| crystal | symmetry | case | functional | remark | result |
|---|---|---|---|---|---|
| Ag2BeSiS4 | I-4, no. 82 | n-type carriers | r2SCAN with spin–orbit coupling | - | maximum power factor divided by relaxation time at 300 K 4.1 ×10¹⁰ W/(m K² s); maximum power factor divided by relaxation time at 600 K 19 ×10¹⁰ W/(m K² s); maximum power factor divided by relaxation time at 900 K 43 ×10¹⁰ W/(m K² s) |
| Ca3(BH4)3(BO3) | Cmc21 | holes | HSE06 with spin–orbit coupling | - | maximum power factor divided by relaxation time at 300 K 7.5 ×10¹⁰ W/(m K² s); maximum power factor divided by relaxation time at 600 K 11 ×10¹⁰ W/(m K² s); maximum power factor divided by relaxation time at 900 K 11 ×10¹⁰ W/(m K² s) |
| Li3NdSb2 | P-3m1 | electrons | HSE | - | maximum power factor divided by relaxation time at 300 K 9.9 ×10¹⁰ W/(m K² s); maximum power factor divided by relaxation time at 600 K 31 ×10¹⁰ W/(m K² s); maximum power factor divided by relaxation time at 900 K 61 ×10¹⁰ W/(m K² s) |
| hexagonal MoSi2 | - | valence-band holes | r2SCAN with spin–orbit coupling | The undoped crystal's own electrons and holes change the coefficient by 10 μV/K or more up to 10¹⁹ per cm³ at 300 K, up to 10²⁰ at 600 K and up to 10²⁰ at 900 K, and the second set's often at heavier doping and lower temperature too. Those values hang on the gap, and on giving electrons and holes the same relaxation time. HSE06 gives these bands a gap of 0.54 eV | maximum power factor divided by relaxation time at 300 K 8.6 ×10¹⁰ W/(m K² s); maximum power factor divided by relaxation time at 600 K 27 ×10¹⁰ W/(m K² s); maximum power factor divided by relaxation time at 900 K 52 ×10¹⁰ W/(m K² s) |
| Ag2CuPSe4 | I-4, no. 82 | n-type carriers | r2SCAN with spin–orbit coupling | The undoped crystal's own electrons and holes change the coefficient by 10 μV/K or more up to 10¹⁸ per cm³ at 900 K, and the second set's often at heavier doping and lower temperature too. Those values hang on the gap, and on giving electrons and holes the same relaxation time. r2SCAN usually makes a gap too narrow. HSE06 gives these bands a gap of 1.22 eV | maximum power factor divided by relaxation time at 300 K 3.4 ×10¹⁰ W/(m K² s); maximum power factor divided by relaxation time at 600 K 12 ×10¹⁰ W/(m K² s); maximum power factor divided by relaxation time at 900 K 23 ×10¹⁰ W/(m K² s) |
| AgIn2AsTe2 | I-4m2, no. 119 | n-type carriers | HSE06 with spin–orbit coupling | - | highest power factor normalised by the relaxation time at 900 K with a Seebeck coefficient of magnitude no less than 100 microvolts per K 4.7 ×10¹⁰ W/(m K² s) |
| In2SiS3 | P-1, no. 2 | valence-band holes | r2SCAN with spin–orbit coupling | The undoped crystal's own electrons and holes change the coefficient by 10 μV/K or more up to 10¹⁸ per cm³ at 900 K, and the second set's often at heavier doping and lower temperature too. Those values hang on the gap, and on giving electrons and holes the same relaxation time. r2SCAN usually makes a gap too narrow. HSE06 gives these bands a gap of 1.02 eV | maximum power factor divided by relaxation time at 300 K 5.2 ×10¹⁰ W/(m K² s); maximum power factor divided by relaxation time at 600 K 12 ×10¹⁰ W/(m K² s); maximum power factor divided by relaxation time at 900 K 19 ×10¹⁰ W/(m K² s) |
| Bi7Ta3O18 | C2/m, no. 12 | n-type carriers | r2SCAN with spin–orbit coupling | - | maximum power factor divided by relaxation time at 300 K 6.5 ×10¹⁰ W/(m K² s); maximum power factor divided by relaxation time at 600 K 7.1 ×10¹⁰ W/(m K² s); maximum power factor divided by relaxation time at 900 K 7.1 ×10¹⁰ W/(m K² s) |